DFT results

## 4H-SiC, diffusion of the N_C-V_C complex, path: the lowest for long-range travel within one plane, charge -1
DFT-PBEsol results
remark: a rival form or path lies close; not checked against measurements
ΔP_min, lowest principal value of the transition-state elastic dipole tensor less the orientational average of the ground-state one (P > 0 for expansion): -15.3 eV
middle principal value of the elastic dipole difference between the transition state and the orientational average of the ground state, positive for expansion: 11.6 eV
max. principal value of the migration dipole tensor, transition state minus orientational average of the ground state (> 0 for expansion): 19.3 eV

## monoclinic HfO2 (P21/c, no. 14), Pd hopping between interstitial positions, path: the lowest for long-range travel within one plane, charge 0
DFT-HSE06 results
remark: not checked against measurements
ΔP_min, lowest principal value of the transition-state elastic dipole tensor less the orientational average of the ground-state one (P > 0 for expansion): 2.3 eV
middle principal value of the elastic dipole difference between the transition state and the orientational average of the ground state, positive for expansion: 15.8 eV
max. principal value of the migration dipole tensor, transition state minus orientational average of the ground state (> 0 for expansion): 26.5 eV